We ran ωB97M-V//ωB97X-D3(BJ) on dissociative electron attachment to gas-phase YOF yielding YO⁻ + F (remark: not checked against measurements) and found that its thermochemical threshold energy at 0 K is 4.68 eV.
When the gas-phase dissociative ionization e⁻ + SbMe2(NCO) → SbMe(NCO)⁺ + CH3 + 2 e⁻ is calculated with ωB97M-V//ωB97X-D3(BJ) (remark: not checked against measurements), the thermochemical threshold energy at 0 K is 10.29 eV.
We ran B2GP-PLYP-D3(BJ)//ωB97X-D3(BJ) on the gas-phase electron-impact dissociative ionization Rh(O)H2 + e⁻ → H⁺ + Rh(O)H + 2e⁻ (remark: not checked against measurements) and found that its thermochemical threshold energy at 0 K is 15.70 eV.
When the gas-phase dissociative ionization e⁻ + SnEtCl → SnCl⁺ + C2H5 + 2 e⁻ is calculated with ωB97M-V//ωB97X-D3(BJ) (remark: not checked against measurements), the thermochemical threshold energy at 0 K is 9.31 eV.
When the gas-phase dissociative electron attachment e⁻ + ZnCl(dmae) → ZnCl + dmae⁻ (dmae: 2-dimethylaminoethoxo) is calculated with r2SCAN-D4//ωB97X-D3(BJ) (remark: not checked against measurements), the thermochemical threshold energy at 0 K is 2.39 eV.
When the gas-phase electron-impact dissociative ionization RuFCl3 + e⁻ → Cl⁺ + RuFCl2 + 2e⁻ is calculated with B2GP-PLYP-D3(BJ)//ωB97X-D3(BJ) (remark: not checked against measurements; a ground state's spin is unsure; an electronic state is unsure), the thermochemical threshold energy at 0 K is 15.36 eV.
We ran CCSD(T)//ωB97X-D3(BJ) on S⁻ production by DEA to gas-phase RhS2 with RhS as the neutral fragment (remark: not checked against measurements; some of this molecule's thresholds have a large triples correction; a ground state's spin is unsure; a species has a lower, rearranged form) and found that its thermochemical threshold energy at 0 K is 1.23 eV.
When the gas-phase dissociative electron attachment e⁻ + Mn(MeCp)(CO) → Mn(CO) + MeCp⁻ is calculated with PBE0-D3(BJ)//ωB97X-D3(BJ) (remark: not checked against measurements; a ligand is only loosely held, with no true bond), the thermochemical threshold energy at 0 K is 1.72 eV.